Simulation summary

With r2SCAN+rVV10, we obtain for Pb2PtI6 (C2/m) a formation enthalpy of -0.53 eV/atom.
Calculations on LaAlSi (I41md) with DFT (PBE) yield a formation enthalpy of -0.68 eV/atom.
With r2SCAN+rVV10, we obtain for Cs2AgCuO4 (Amm2) a formation enthalpy of -0.97 eV/atom.
With DFT (PBEsol), we obtain for MnSi2Tc (P2_1, No. 4) a formation enthalpy of -0.53 eV/atom.